First-principles data

B2GP-PLYP-D3(BJ)//ωB97X-D3(BJ) gives gaseous Cr(CO)4(PF3) (name: tetracarbonyl(trifluorophosphine)chromium) (remark: not checked against measurements) a vertical ionization energy of 9.14 eV.